First-principles data

r2SCAN+rVV10 run on O1 Sn1 (Pca21) finished: Sn 5s PDOS per atom integrated over occupied states = 1.5, occupied Sn 5s band centre relative to the VBM = -4.76 eV, Sn 5p PDOS per atom integrated over occupied states = 1.3, occupied Sn 5p band centre relative to the VBM = -3.36 eV, O 2p PDOS per atom integrated over occupied states = 5.0, occupied O 2p band centre relative to the VBM = -4.12 eV
r2SCAN+rVV10 run on C13H10BrN3O2 (P-1) finished: C 2p PDOS per atom integrated over occupied states = 2.7, occupied C 2p band centre relative to the VBM = -5.08 eV, H 1s PDOS per atom integrated over occupied states = 0.7, occupied H 1s band centre relative to the VBM = -5.45 eV, O 2p PDOS per atom integrated over occupied states = 4.5, occupied O 2p band centre relative to the VBM = -3.87 eV
r2SCAN run on Zr2CuZn (P4/mmm) finished: Zr 4d PDOS per atom integrated over occupied states = 3.4, DOS-weighted average of E − E_F over occupied Zr 4d states = -1.74 eV, Cu 3d PDOS per atom integrated over occupied states = 9.6, DOS-weighted average of E − E_F over occupied Cu 3d states = -3.27 eV, Zn 3d PDOS per atom integrated over occupied states = 9.9, DOS-weighted average of E − E_F over occupied Zn 3d states = -7.24 eV
r2SCAN+rVV10 run on C10H10N5O6V (P-1) finished: V 3d PDOS per atom integrated over occupied states = 3.0, occupied V 3d band centre relative to the VBM = -2.84 eV, C 2p PDOS per atom integrated over occupied states = 2.5, occupied C 2p band centre relative to the VBM = -5.57 eV, O 2p PDOS per atom integrated over occupied states = 4.7, occupied O 2p band centre relative to the VBM = -2.69 eV